Simulation summary

C2 Ta1 Ti1 (#166) | DFT (r2SCAN) | magnetic moment: 0.0 μB per atom
Nd1 Si4 Sr1 (#119) | DFT (r2SCAN) (remark: 4f moments left out) | magnetic moment: 0.0 μB per atom
CaPtIn2 (Cmcm) | optB86b-vdW | magnetic moment: 0.0 μB per atom
As1 Ge1 W1 (#12) | DFT-PBEsol | magnetic moment: 0.0 μB per atom